Simulation summary

Q: What does DFT (r2SCAN) give for Sc₈C₃NSe₃ (space group R3̄m)?
A: The shortest Sc–C bond length is 2.32 Å, the shortest Sc–N bond length is 2.33 Å and the shortest Sc–Se bond length is 2.71 Å.

Task: estimate the r2SCAN+rVV10 result for MgInGaSe₄ (space group I4̄).
Answer: incompressibility 36 GPa

Q: What does DFT (r2SCAN) give for Rh₂NbSi (space group P4/mmm)?
A: The Bader partial charge averaged over Rh sites is -1.01 e, the Bader partial charge averaged over Nb sites is 0.98 e and the Bader partial charge averaged over Si sites is 1.04 e.

Q: What does DFT (r2SCAN) give for Cu₂MnSnSeS₃ (space group Cm)?
A: The Bader partial charge averaged over Cu sites is 0.51 e, the Bader partial charge averaged over Mn sites is 1.18 e, the Bader partial charge averaged over Sn sites is 1.44 e, the Bader partial charge averaged over Se sites is -0.79 e and the Bader partial charge averaged over S sites is -0.95 e.

Q: What does hybrid DFT (HSE06) give for Ba₅BiI₅ (space group C2/m)?
A: The calculated Eg is 0.0 eV.

Q: What does DFT (r2SCAN) give for HfZrCoIr (space group F4̄3m)?
A: The enthalpy of formation is -0.7 eV per atom.

Task: estimate the DFT (r2SCAN) result for CaAuZn2 (space group Cmcm).
Answer: N(EF) with SOC 0.47 per eV per atom

Q: What does DFT (r2SCAN) give for Sc₂NiCu₆ (space group C2/m)?
A: The real part of the relative permittivity at 633 nm is -2.6 and the imaginary dielectric function ε2(633 nm) is 20.

Task: estimate the hybrid DFT (HSE06) result for KTl₂Ni₂F₇ (space group I4/mmm).
Answer: calculated smallest direct gap 4.89 eV and calculated energy gap including spin-orbit interaction 4.70 eV

Task: estimate the r2SCAN+U result for Rb₂KMoF₆ (space group Fm3̄m).
Answer: avg. spin mag. moment per Mo (own + induced) 3 μB

Task: estimate the DFT (r2SCAN) result for LiAg2Al (space group Fm-3m).
Answer: free-carrier plasma frequency 8.57 eV, Fermi velocity vF (rms) 13.0 ×10⁵ m/s and resistivity–mean free path product (ρλ) 8.76 ×10⁻¹⁶ Ω m²

Q: What does DFT (r2SCAN) give for Y₆AuZn₂ (space group Immm)?
A: The DOS(EF) is 0.86 per eV per atom.

Task: estimate the r2SCAN+U result for PuTaO₆ (space group C2/m).
Answer: Pu 6d PDOS per atom integrated over occupied states 1.5, centroid of the occupied Pu 6d PDOS (E_VBM = 0) -3.30 eV, Pu 5f PDOS per atom integrated over occupied states 4.6, centroid of the occupied Pu 5f PDOS (E_VBM = 0) -2.11 eV, Ta 5d PDOS per atom integrated over occupied states 2.2 and centroid of the occupied Ta 5d PDOS (E_VBM = 0) -3.56 eV

Task: estimate the DFT (r2SCAN) result for MgIrPdZn (space group F4̄3m).
Answer: enthalpy of formation -0.5 eV per atom

Task: estimate the DFT (r2SCAN) result for Ag₂SF (space group Imma).
Answer: visible light transmittance of a 10 nm film 72 %, spectral width of the hyperbolic regime 0.16 eV and mean imaginary dielectric constant ε₂ due to interband transitions at wavelengths of 800 to 2500 nm 14

Q: What does r2SCAN+U give for CoCmO₃ (space group R3̄c)?
A: The largest on-site spin moment (sphere-integrated) is 6.39 μB.